First-principles data

YRe2SiC (space group Cmcm), -1.5% uniaxial strain along [100] by PBEsol => density of electronic states g(E) within roughly 0.2 eV on either side of the Fermi level 0.462 states/eV per atom, energy relative to the unstrained structure 2.142 meV per atom, tension-positive uniaxial stress -2.423 GPa
RuBiO₃ (space group R3c), +4.5% shear deformation between [0001] and [1-100] by PBEsol => density of electronic states g(E) within roughly 0.2 eV on either side of the Fermi level 0.626 states/eV per atom, energy relative to the unstrained structure 6.561 meV per atom, tangential stress 3.966 GPa
B2 MgSc (space group Pm-3m) by rVV10 => density of electronic states g(E) within roughly 0.2 eV on either side of the Fermi level 1.260 states/eV per atom, mean magnitude of the group velocity on the Fermi surface 3.047 10⁵ m/s
AlB2-type HfB2 (space group P6/mmm) by vdW-DF-cx => density of electronic states g(E) within roughly 0.2 eV on either side of the Fermi level 0.100 states/eV per atom
Na₆SiTe (space group P-6m2) by optB88-vdW (remark: doubtful: the cell isn't fully relaxed) => density of electronic states g(E) within roughly 0.2 eV on either side of the Fermi level 0.248 states/eV per atom
PbCaFeBiO6 (space group F-43m) by r²SCAN (remark: doubtful) => density of electronic states g(E) within roughly 0.2 eV on either side of the Fermi level 0.055 states/eV per atom, spin polarization near the Fermi level 27.02 %
AlVScAs (space group Pm), +1.12% shear deformation between [100] and [010] by PBE => density of electronic states g(E) within roughly 0.2 eV on either side of the Fermi level 0.479 states/eV per atom
Sb₂B₃N₅ (space group R3m), under uniaxial strain of -2% in the [0001] direction by PBEsol => density of electronic states g(E) within roughly 0.2 eV on either side of the Fermi level 0.249 states/eV per atom, energy relative to the unstrained structure 4.595 meV per atom, tension-positive uniaxial stress -8.432 GPa
Ti₂CS₂ (space group I4/mmm), in the Hf₂CS₂ lattice by PBE (remark: doubtful) => density of electronic states g(E) within roughly 0.2 eV on either side of the Fermi level 0.377 states/eV per atom
Co₂NiPbO₄ (space group P2/m) by PBEsol => density of electronic states g(E) within roughly 0.2 eV on either side of the Fermi level 0.367 states/eV per atom
PbSi₃C₃Sn (space group P3m1), in the GeSi₃C₃Sn lattice by PBE => density of electronic states g(E) within roughly 0.2 eV on either side of the Fermi level 0.335 states/eV per atom
FeHfGe (space group P-62m) by rev-vdW-DF2 => density of electronic states g(E) within roughly 0.2 eV on either side of the Fermi level 0.563 states/eV per atom